First-principles data

Zn2MnTe3 in Cc was studied in r2SCAN+rVV10, where its bulk modulus B0 equals 49 GPa.
HfRh6Sb in P4/mmm was studied in r²SCAN, where its L* equals 84, its CIELAB a* equals -2, its CIELAB yellow-blue coordinate b* equals 5 and its C* value in CIELAB color space equals 5.
YAuIn2 in P4/mmm was studied in r²SCAN, where its unscreened Drude plasma energy equals 6.08 eV, its minimum Drude plasma frequency over polarization directions equals 5.50 eV, its lowest plasmon excitation energy equals 12.44 eV, its localised surface plasmon Q factor (−ε1/ε2) for 633 nm light equals 0.53, its absorptance averaged over the solar spectrum in the opaque limit equals 32 % and its fraction of daylight transmitted by a 10-nm-thick film equals 20 %.
LaNi3PtB in P6/mmm was studied in r²SCAN, where its unscreened Drude plasma energy equals 3.43 eV, its minimum Drude plasma frequency over polarization directions equals 2.28 eV, its lowest plasmon excitation energy equals 9.26 eV, its absorptance averaged over the solar spectrum in the opaque limit equals 42 %, its fraction of daylight transmitted by a 10-nm-thick film equals 19 % and its energy width ΔE of the hyperbolic window equals 0.00 eV.
SrSnBi4 in C2/m was studied in r2SCAN+rVV10, where its average atomic basin volume of strontium from Bader analysis equals 22.2 Å³, its average atomic basin volume of tin from Bader analysis equals 30.1 Å³ and its average atomic basin volume of bismuth from Bader analysis equals 37.4 Å³.
Within r²SCAN, Sb-121 Mossbauer data on Ta4Sb in I4/m is found to have a Sb isomer shift δ (vs. InSb) of 2.72 mm/s, an e²qQ for Sb of 2.30 mm/s, a Sb-site Vzz of -5.25 ×10²¹ V/m² and an asymmetry parameter η of the Sb EFG tensor of 0.00.
Within r²SCAN, Ti2MnPtSb2 in R3m is found to have a magnetization of 0.10 T and a spin polarisation at the Fermi level of -99 %.
LaAg2Sn2 in P4/nmm was studied in r²SCAN, where its DOS at EF equals 0.44 per eV per atom.